According to r²SCAN, P at the (10-11)[1-210] symmetric tilt grain boundary in hcp Ru (one solute atom per 0.66 nm²) (remark: only its sign was checked against measurements) has a Rice-Wang change in work of separation per solute atom, solute at its most stable site on either fracture surface (negative if embrittling) of -2.22 eV and a change in ideal work of separation per area, solute in its most stable free-surface site on either side of -0.54 J m⁻².

According to r²SCAN, S-for-Si substitution at the fluorite CoSi2 Σ3 (112)[1-10] STGB (areal solute density 1/1.04 nm⁻²) (remark: not checked against measurements; may not be fully relaxed; the fracture surfaces are metastable) has a Rice-Wang strengthening energy per solute atom (positive = strengthening, negative = embrittling), solute left at its as-cleaved site of -1.49 eV, a W_sep(segregated) − W_sep(clean), as-cleaved solute position of -0.23 J m⁻² and a free surface segregation energy E_seg (bulk CoSi2 substitutional reference, solute not moved from its as-cleaved site, exothermic negative) of -1.72 eV.

At the RPBE level, W at the Ru(0001)/Si-terminated 3C-SiC(111) coincidence interface (one solute atom per 0.76 nm², with SiC strained 1.4% and 1.4% to fit a 4:3 surface-cell match at 30° rotation) (remark: the same calculation in r2SCAN missed its lab check; an idealized interface, with no sites tried inside the SiC) shows a solute-induced change in the work of separation per solute atom in the Rice-Wang model, solute on the Ru side after fracture (negative = embrittling) of -0.05 eV.

According to PBEsol, N_i at the (131) twin in C54 TiSi2 (solute coverage of one atom per 0.73 nm², a < b < c setting) (remark: not checked against measurements) has a Rice-Wang strengthening energy per solute atom (positive = strengthening, negative = embrittling), solute left at its as-cleaved site of -0.72 eV.

According to r²SCAN, Zr at the Mo(110)/α-quartz SiO2(0001) coincidence interface with O-terminated SiO2 (one solute atom per 1.19 nm², with SiO2 strained -0.9% and -4.3% to fit a 17:6 surface-cell match at 4.7° rotation) (remark: this method missed its lab check; an idealized interface, with no sites tried inside the SiO2; the partner has distorted; the conductor would break within itself first; the fracture surfaces are metastable; the bare oxygen-rich face may have a lower form) has a solute-induced change in the work of separation per solute atom in the Rice-Wang model, solute on the Mo side after fracture (negative = embrittling) of 0.78 eV and a solute-induced change in work of separation, with the solute on the Mo side after fracture of 0.10 J m⁻².

According to r²SCAN, interstitially dissolved O at the [1-10] symmetric tilt Σ3 (111) grain boundary in CsCl-type RhAl (areal solute density 1/0.61 nm⁻²) (remark: not checked against measurements; the fracture surfaces are metastable) has a Rice-Wang strengthening energy per solute atom (positive = strengthening, negative = embrittling), solute left at its as-cleaved site of -1.61 eV, a W_sep(segregated) − W_sep(clean), as-cleaved solute position of -0.42 J m⁻² and an interstitial-solute surface segregation energy, bulk RhAl reference, as-cleaved solute position (negative for favorable segregation) of -2.88 eV.

At the PBEsol level, Ir (fcc) sigma-9 (221)[1-10] symmetric tilt boundary containing Cu (areal solute density 1/0.89 nm⁻²) (remark: only its sign in r2SCAN was checked against measurements) shows a Rice-Wang change in work of separation per solute atom, solute at its most stable site on either fracture surface (negative if embrittling) of -0.68 eV.

According to RPBE, Ti-doped Σ13 (510)[001] symmetric tilt grain boundary in fcc Cu (areal solute density 1/0.98 nm⁻²) (remark: only its sign in r2SCAN was checked against measurements) has a Rice-Wang strengthening energy per solute atom (positive = strengthening, negative = embrittling), solute left at its as-cleaved site of 1.11 eV.

At the RPBE level, interfacial C at coincident Ir(111)/w-AlN(000-1) (N-terminated) (one solute atom per 0.77 nm², with AlN strained 1% and 1% to fit a 4:3 surface-cell match at 30° rotation) (remark: the same calculation in r2SCAN missed its lab check; an idealized interface, with no sites tried inside the AlN) shows a solute-induced change in the work of separation per solute atom in the Rice-Wang model, solute on the Ir side after fracture (negative = embrittling) of -1.78 eV.

According to r²SCAN, O at the coincidence boundary between Ru (0001) and TiN (001) (one solute atom per 1.01 nm², with TiN strained 3.1% and -0.2% to fit a 16:11 surface-cell match at 4.3° rotation) (remark: this method missed its lab check; an idealized interface, with no sites tried inside the TiN) has a solute-induced change in the work of separation per solute atom in the Rice-Wang model, solute on the Ru side after fracture (negative = embrittling) of -2.01 eV and a solute-induced change in work of separation, with the solute on the Ru side after fracture of -0.32 J m⁻².

According to PBEsol, Mo-site S at the symmetric tilt grain boundary with (103) boundary plane and [010] tilt axis in C11b MoSi2 (areal solute density 1/0.99 nm⁻²) (remark: not checked against measurements) has a Rice-Wang strengthening energy per solute atom (positive = strengthening, negative = embrittling), solute left at its as-cleaved site of -4.72 eV.

According to PBEsol, interstitial C at the coincidence interface of tetragonal MoSi2(110) with Ru(0001) (one solute atom per 1.24 nm², with Ru strained 1.6% and 1.3% to fit a 7:19 surface-cell match at 4.2° rotation) (remark: the same calculation in r2SCAN missed its lab check; an idealized interface, with no sites tried inside the Ru; the conductor would break within itself first) has a Rice-Wang strengthening energy per solute atom (positive = strengthening, negative = embrittling), solute remaining on the MoSi2 surface of -0.31 eV.

At the PBEsol level, P at the coincidence interface of Ir(111) with Ta-terminated WC-type TaN(0001) (one solute atom per 1.02 nm², matched at 16:13 surface cells, rotated by 13.9°, TaN strained by 2.7% and 2.7%) (remark: the same calculation in r2SCAN missed its lab check; an idealized interface, with no sites tried inside the TaN; the conductor would break within itself first) shows a solute-induced change in the work of separation per solute atom in the Rice-Wang model, solute on the Ir side after fracture (negative = embrittling) of -2.16 eV.

According to r²SCAN, interstitial carbon at the coincidence boundary between Al3Sc(111) and the Ta-terminated (0001) surface of WC-type TaN (one solute atom per 0.87 nm², with TaN strained -1.6% and -1.6% to fit a 1:4 surface-cell match at 0° rotation) (remark: this method missed its lab check; an idealized interface, with no sites tried inside the TaN; a lower, rearranged form isn't counted; the host has moments that may be an artifact; the conductor would break within itself first) has a Rice-Wang strengthening energy per solute atom (positive = strengthening, negative = embrittling), solute remaining on the TaN surface of -0.68 eV and a ΔW_sep/A, solute on the TaN fracture surface of -0.13 J m⁻².

According to RPBE+D4, interstitial N at the coincidence interface of tetragonal MoSi2(110) with two sheets of graphene (one solute atom per 0.71 nm², matched at 4:13 surface cells, rotated by 13.9°, graphene strained by 2.1% and 1.8%) (remark: the same calculation in r2SCAN missed its lab check; an idealized interface, with no sites tried inside the graphene) has a Rice-Wang strengthening energy per solute atom (negative if embrittling) with the solute on the graphene fracture surface of 5.50 eV.

At the RPBE level, substitutional S on the Al site at the RuAl(110)/Ti(0001) coincidence interface (one solute atom per 1.26 nm², with Ti strained -2.2% and -4.2% to fit a 10:18 surface-cell match at 5.3° rotation) (remark: the same calculation in r2SCAN missed its lab check; an idealized interface, with no sites tried inside the Ti; the conductor would break within itself first) shows a Rice-Wang strengthening energy per solute atom (positive = strengthening, negative = embrittling), solute remaining on the RuAl surface of -0.94 eV.